Simulation summary

With r2SCAN, from the Fermi surface, we obtain for Ti3SnN (Cmcm) a mean intraband plasma frequency of 2.89 eV. Calculations on Ta₃Sr₄O₁₀ (I4/mmm) with r2SCAN, from the Fermi surface yield a mean intraband plasma frequency of 3.73 eV. Calculations on Rh₂H (R3̄m) with r2SCAN, from the Fermi surface yield a mean intraband plasma frequency of 7.70 eV. With r2SCAN, from the Fermi surface, we obtain for SnV₂C MAX phase a mean intraband plasma frequency of 4.63 eV. With r2SCAN, from the Fermi surface, we obtain for Ac2Po3S2 (Cmcm) a mean intraband plasma frequency of 6.09 eV. Calculations on HfZrN2 (R-3m) with r2SCAN, from the Fermi surface yield a mean intraband plasma frequency of 3.08 eV. Calculations on Os₅Sc₁₅C₁₉ (Cm) with r2SCAN+rVV10, from the Fermi surface yield a mean intraband plasma frequency of 1.63 eV. With r2SCAN, from the Fermi surface, we obtain for Be₅Si₃ (Cmcm) a mean intraband plasma frequency of 3.14 eV. With r2SCAN, from the Fermi surface, we obtain for Ga₂Fe₉Ge₃Te₈ (P6̄m2) a mean intraband plasma frequency of 2.57 eV. Calculations on Lu3ZrN4 (Pm-3m) with r2SCAN, from the Fermi surface yield a mean intraband plasma frequency of 4.83 eV. Calculations on Pt₂Te (P6₃/mmc) with r2SCAN, from the Fermi surface yield a mean intraband plasma frequency of 6.10 eV. With r2SCAN, from the Fermi surface, we obtain for Hf3ZrC4 (R-3m) a mean intraband plasma frequency of 3.61 eV. With r2SCAN+rVV10, from the Fermi surface, we obtain for Sr₆Ge₅N₂ (Pmmn) a mean intraband plasma frequency of 1.89 eV. With r2SCAN, from the Fermi surface, we obtain for Al₄Ga (R3̄m) a mean intraband plasma frequency of 10.63 eV. Calculations on Y₂CaTe₈Se₂ (P4̄m2) with r2SCAN, from the Fermi surface yield a mean intraband plasma frequency of 7.11 eV. Calculations on Nb₃SnO₈ (Pmmm) with r2SCAN, from the Fermi surface yield a mean intraband plasma frequency of 3.67 eV. Calculations on Lu₂AsTe (R3̄m) with r2SCAN+rVV10, from the Fermi surface yield a mean intraband plasma frequency of 4.27 eV. With r2SCAN, from the Fermi surface, we obtain for HfSc₃N₄ (P6₃/mmc) a mean intraband plasma frequency of 2.67 eV. With r2SCAN+rVV10, from the Fermi surface, we obtain for TlSb₂O₆ (P3̄1m) a mean intraband plasma frequency of 2.59 eV. Calculations on SnCa₅GeTe₃ (Amm2) with r2SCAN, from the Fermi surface yield a mean intraband plasma frequency of 1.46 eV. Calculations on GaY (Cmcm) with r2SCAN, from the Fermi surface yield a mean intraband plasma frequency of 3.26 eV. With r2SCAN, from the Fermi surface, we obtain for CdAu₅Si (P4/mmm) a mean intraband plasma frequency of 7.23 eV. Calculations on In₂GeAs (P4̄m2) with r2SCAN, from the Fermi surface yield a mean intraband plasma frequency of 3.85 eV. With r2SCAN, from the Fermi surface, we obtain for InNb4O5F (P4/mmm) a mean intraband plasma frequency of 2.54 eV.